DFT results

Within vdW-DF-C09, monoclinic ordered Ta0.5Nb1.5TiPt (C2, No. 5) (remark: doubtful: it includes the strain energy of another functional's geometry) is found to have a mixing energy relative to Ta3Nb3Pt2 and Ti3Nb3Pt2 in the R32 structure of -10.13 meV atom⁻¹.